Compound & Space group & Method & Remark & Total magnetic moment per atom [μ_B/atom] \\
\hline
TaCu$_6$Ga$_4$Al$_2$ & Immm, no. 71 & r²SCAN & - & 0.00 \\
Li2ZnF4 & Fd-3m & r²SCAN & - & 0.00 \\
La$_3$Ga$_5$NbO$_{14}$ & C2, no. 5 & r²SCAN & the magnetic order is undecided & 0.04 \\
silver antimony sulfide (AgSbS$_2$) & Pnma, no. 62 & r2SCAN+rVV10 & - & 0.00 \\
ordered NiCuGa$_{0.25}$Al$_{1.75}$ & P4mm, no. 99 & r²SCAN & - & 0.00 \\
L21 Fe$_2$TaGa & - & r2SCAN+rVV10 & - & 0.00 \\
TlRh2O4 & Pnma & r²SCAN & - & 0.00 \\
LaIrS & P2$_1$3, no. 198 & r²SCAN & - & 0.00 \\
KTh2N3 & P-3m1 & r²SCAN & - & 0.00 \\
AgHg$_2$AlO$_4$ & P$\bar{4}$2$_1$c, no. 114 & r2SCAN+rVV10 & - & 0.00 \\
Hf$_6$Pd$_{16}$Ga$_7$ & Fm$\bar{3}$m, no. 225 & r²SCAN & - & 0.00 \\
Rb$_{11}$Al$_{10}$Si$_{10}$ & I4/m, no. 87 & r2SCAN+rVV10 & - & 0.00 \\
InSbSe & Pm, no. 6 & r2SCAN+rVV10 & - & 0.00 \\
Cd6Te5S & P-421m & r2SCAN+rVV10 & - & 0.00 \\
K4Nb9O16 & Fmm2 & r²SCAN & - & 0.00 \\
beta-cristobalite-type germania & I$\bar{4}$2d, no. 122 & HSE & - & 0.00 \\
Nb$_3$VO$_6$(SO$_4$)$_4$ & P2, no. 3 & r2SCAN+rVV10 & - & 0.00 \\
BeThSiO5 & P21/c & r²SCAN & - & 0.00 \\
Mn$_2$TiSi$_4$O$_{12}$ & P$\bar{1}$, no. 2 & r2SCAN+U+rVV10 & - & 0.00 \\
Ta$_4$OsAu$_2$ & I4/mmm, no. 139 & r²SCAN & - & 0.00 \\
PbPd7BrF15 & R3 & r2SCAN0 & the magnetic order is undecided & 0.08 \\
Sc6Hf(CN2)2N6 & C2/m & r²SCAN & - & 0.00 \\
ZnAl2O4 & R3m & HSE & - & 0.00 \\
Mg$_3$Al$_6$Mo$_4$Se$_6$S$_{14}$ & P3, no. 143 & r2SCAN+rVV10 & - & 0.00 \\